When monoclinic NbO8Ti3 [Cm, #8] is calculated with BEEF-vdW, the near-Fermi-level density of states (DOS, window half-width ≈ 0.4 eV) is 0.588 states/eV per atom.
We ran HISS on vanadium on the Ta site in hexagonal Se2SnTa [P63/mmc, #194] (1 in 8) (remark: doubtful: the cell isn't fully relaxed) and found that its near-Fermi-level density of states (DOS, window half-width ≈ 0.4 eV) is 0.296 states/eV per atom.
When monoclinic Au2Sb5Se6Si [Cm, #8] (far pair) is calculated with r2SCAN meta-GGA, the near-Fermi-level density of states (DOS, window half-width ≈ 0.4 eV) is 0.305 states/eV per atom.
When F on the O site (FO) in tetragonal Cl5Fr2OW [I4mm, #107] (1 in 4) is calculated with DFT (PBEsol) (remark: doubtful: the cell isn't fully relaxed), the near-Fermi-level density of states (DOS, window half-width ≈ 0.4 eV) is 0.445 states/eV per atom.
We ran r²SCAN+rVV10 on trigonal S3Se5Ta2W2 [P3m1, #156] and found that its near-Fermi-level density of states (DOS, window half-width ≈ 0.4 eV) is 0.328 states/eV per atom.
We ran MS-PBEl on Pb substituting for Ge in La4GeAs2 [I-42d] (1 in 4) and found that its near-Fermi-level density of states (DOS, window half-width ≈ 0.4 eV) is 0.766 states/eV per atom.
When tetragonal Cu2RhTi [P4/mmm, #123] is calculated with WC, the near-Fermi-level density of states (DOS, window half-width ≈ 0.4 eV) is 0.912 states/eV per atom.
We ran mBEEF on a neutral Rh-on-Cu antisite (RhCu) (4-fold site) in rhombohedral Cu3Rh3S8 [R-3m, #166] (28-atom cell) and found that its near-Fermi-level density of states (DOS, window half-width ≈ 0.4 eV) is 0.527 states/eV per atom.
When a neutral In-on-Ru antisite (InRu) (next to 6 Ru and 8 Ta) in tetragonal InRu3Ta2 [P4/mmm, #123] (24-atom cell) is calculated with HSE06 hybrid DFT, the near-Fermi-level density of states (DOS, window half-width ≈ 0.4 eV) is 0.561 states/eV per atom.
When the neutral Ta vacancy (VTa) in tetragonal CuGaTa4 [I422, #97] (24-atom cell) is calculated with DFT (PBEsol), the near-Fermi-level density of states (DOS, window half-width ≈ 0.4 eV) is 0.782 states/eV per atom.
We ran r2SCAN meta-GGA on monoclinic Ba2O6ReSr [C2/m, #12] and found that its near-Fermi-level density of states (DOS, window half-width ≈ 0.4 eV) is 0.524 states/eV per atom.
When Ti2CoIn [P-1] is calculated with HSE06 hybrid DFT, the near-Fermi-level density of states (DOS, window half-width ≈ 0.4 eV) is 0.567 states/eV per atom.
We ran r2SCAN meta-GGA on TaPt7 [C2/m] and found that its near-Fermi-level density of states (DOS, window half-width ≈ 0.4 eV) is 0.732 states/eV per atom.
When tetragonal CuSn4Ti [P4/mcc, #124] is calculated with HSE06 hybrid DFT, the near-Fermi-level density of states (DOS, window half-width ≈ 0.4 eV) is 0.505 states/eV per atom.
We ran r²SCAN+rVV10 on O substituting for F (site 1 of 6) in PdAgF6 [P-1] (1 in 36) (remark: doubtful: the average over energy may be far from the value at the Fermi level itself, and can even change the other way) and found that its near-Fermi-level density of states (DOS, window half-width ≈ 0.4 eV) is 0.441 states/eV per atom.
When a neutral Pd-on-La antisite (PdLa) (8-fold site) in monoclinic Ge2La2Pd [C2/m, #12] (30-atom cell) is calculated with DFT (PBEsol), the near-Fermi-level density of states (DOS, window half-width ≈ 0.4 eV) is 0.600 states/eV per atom.
We ran rMS-RPBEl on Pb on the In site (PbIn) in tetragonal InMnPd6 [P4/mmm, #123] (1 in 4) and found that its near-Fermi-level density of states (DOS, window half-width ≈ 0.4 eV) is 0.771 states/eV per atom, its spin polarization ratio near the Fermi energy is 0.38 %, its net spin magnetisation per cell is 18.42 Bohr magnetons and its maximum site-projected spin moment is 4.055 Bohr magnetons.
We ran DFT (PBEsol) on the neutral In vacancy (VIn) in tetragonal InNbTa [I4mm, #107] (27-atom cell) and found that its near-Fermi-level density of states (DOS, window half-width ≈ 0.4 eV) is 0.830 states/eV per atom.
We ran BEEF-vdW on rhombohedral Sn3Te4 [R-3m, #166] and found that its near-Fermi-level density of states (DOS, window half-width ≈ 0.4 eV) is 0.506 states/eV per atom.
We ran DFT-LDA on triclinic Re2SSe7W2 [P1, #1] and found that its near-Fermi-level density of states (DOS, window half-width ≈ 0.4 eV) is 0.387 states/eV per atom.
We ran DFT (PBEsol) on a neutral Mo-on-Co antisite (MoCo) in cubic AlCo2Mo [Fm-3m, #225] (32-atom cell) and found that its near-Fermi-level density of states (DOS, window half-width ≈ 0.4 eV) is 0.951 states/eV per atom, its spin polarization ratio near the Fermi energy is -3.05 %, its net spin magnetisation per cell is 18.32 Bohr magnetons and its maximum site-projected spin moment is 1.229 Bohr magnetons.
When trigonal CNSiTi3 [P-3m1, #164] is calculated with DFT (PBEsol), the near-Fermi-level density of states (DOS, window half-width ≈ 0.4 eV) is 0.335 states/eV per atom.
When Mg6Tl3InGa6 [C2] is calculated with DFT (PBEsol), the near-Fermi-level density of states (DOS, window half-width ≈ 0.4 eV) is 0.383 states/eV per atom and the E_mix (ref. Mg3In2Ga3 and Mg3Tl2Ga3, both Immm) is 2.272 meV/atom.
When hexagonal Au3BaPt2 [P6/mmm, #191] is calculated with SG4 (remark: doubtful), the near-Fermi-level density of states (DOS, window half-width ≈ 0.4 eV) is 0.404 states/eV per atom.
When Ru on the Ti site (RuTi) in rock salt titanium(IV) carbide [Fm-3m, #225] (1 in 16) is calculated with r2SCAN meta-GGA, the near-Fermi-level density of states (DOS, window half-width ≈ 0.4 eV) is 0.288 states/eV per atom.
We ran HSE06+D3(BJ) on the neutral Se vacancy (VSe) (site 3 of 3) in monoclinic ordered PtSe1.5Te0.5 [Pm, #6] (24-atom cell) and found that its near-Fermi-level density of states (DOS, window half-width ≈ 0.4 eV) is 0.249 states/eV per atom.
When Li on the Au site (LiAu) (site 2 of 2) in hexagonal AgAu6Mg [P-6m2, #187] (1 in 18) is calculated with DFT (PBEsol), the near-Fermi-level density of states (DOS, window half-width ≈ 0.4 eV) is 0.294 states/eV per atom.
When tetragonal PdTa8 [I4/mmm, #139] is calculated with vdW-DF2, the near-Fermi-level density of states (DOS, window half-width ≈ 0.4 eV) is 0.868 states/eV per atom.
When tetragonal CuLa3N3 [P4/mmm, #123] is calculated with optPBE-vdW, the near-Fermi-level density of states (DOS, window half-width ≈ 0.4 eV) is 0.237 states/eV per atom.
When Cu on the Au site (CuAu) (next to 11 Au and 1 Ti) in tetragonal Au8Ti [I4/mmm, #139] (1 in 24) is calculated with r2SCAN meta-GGA, the near-Fermi-level density of states (DOS, window half-width ≈ 0.4 eV) is 0.636 states/eV per atom.
We ran HSE06 hybrid DFT on Ga4AsPSb2 [P-1] and found that its near-Fermi-level density of states (DOS, window half-width ≈ 0.4 eV) is 0.353 states/eV per atom.
When CrCo2Zn2 [I4/mmm] is calculated with vdW-DF-cx, the near-Fermi-level density of states (DOS, window half-width ≈ 0.4 eV) is 0.759 states/eV per atom.